Simulation summary

| compound | space group | system | functional | remark | relaxed W_sep (total for the two surfaces) [J m-2] |
|---|---|---|---|---|---|
| Ru | P63/mmc | (0001) cleavage through a layer of substitutional Zr on Ru sites, 1 Zr per 4 primitive in-plane unit cells (planar density 3.95 × 10¹⁴ cm⁻²), electrically neutral cell, fracture plane between layers initially 2.13 Å apart | r2SCAN meta-GGA | not checked against measurements | 5.12 |